Crystal; System; Functional; mag. moment on the MoCl (atomic spheres, 15.28 fs) [Bohr magnetons]; mag. moment on the MoCl (atomic spheres, 31.53 fs) [Bohr magnetons]; mag. moment on the MoCl (atomic spheres, 46.52 fs) [Bohr magnetons]; mag. moment on the MoCl (atomic spheres, 66.53 fs) [Bohr magnetons]; mag. moment on the MoCl (atomic spheres, 90.99 fs) [Bohr magnetons]; mag. moment on the MoCl (atomic spheres, 116.7 fs) [Bohr magnetons]
initially adsorbate-free Mo(110) slab with Cl added at an areal density of 1.2 nm⁻²; recoil ejection of MoCl from the surface, recoil of 9.083 eV along the outward normal given to the entire MoCl group with the ligands it shares with neighbours, 10 Mo–Mo and 2 Cl–Mo surface bonds, Mo 1.92 Å beneath the top atom, cell area 0.84 nm², 0 K, one trajectory; r2SCAN molecular dynamics; 0.00; 1.30; 2.38; 3.14; 3.52; 3.77